When Li on Zn's site next to Mg on Zn's site in InGaZnO4 (P2/m) (Ga and Zn ordered in rows, charge +1, spin 1, about Cs symmetry, nucleus: Zn with 4 O at 1.96 to 2.04 Å, 2.04 Å from the atom with the most spin, mean of 2 alike) is calculated with DD-PBE0 on HSE06 geometries (remark: the isotropic part lacks core polarization), the isotropic ⁶⁷Zn hyperfine coupling a is -6.57 MHz and the axial ⁶⁷Zn hyperfine coupling b (A∥ = a + 2b) is -0.35 MHz.
We ran LAK on r²SCAN geometries on an O atom (bonded to 2 In and 1 Ga; to 3 In and 1 Ga without the defect; 1.82 Å from the defect) at interstitial H (charge +1; as a hydroxyl; nearest metals Zn at 2.4 Å, Ga at 2.4 Å, In at 2.4 Å, Zn at 2.6 Å and In at 2.7 Å) in amorphous InGaZnO_x (In/Ga/Zn molar ratio 2/1/3) (remark: such values missed their lab check; a learned potential made the glass; includes a lasting rearrangement of the glass) and found that its quadrupole coupling C_Q of ¹⁷O is 4.32 MHz.